Computed values

crystal; symmetry; method; m_e* [mₑ]; experiment
Ag2Nb4O7(SeO3)4; P-1; r2SCAN; 1.40; -
monoclinic CsH4I3; #12; r2SCAN+rVV10; 0.82; -
orthorhombic ordered Cs0.75K0.25Cl; #65; r2SCAN+rVV10; 0.44; -
rhombohedral ordered Mg2Sn0.5Si0.5; #166; r2SCAN; 0.28; Mg2Sn0.5Si0.5 (alloy, Fm-3m): electron mass = 0.9 m_e (polycrystal, 1.9e+20 carriers per cm³, density-of-states, n-type, Sb-doped, two conduction bands, low-temperature heat capacity)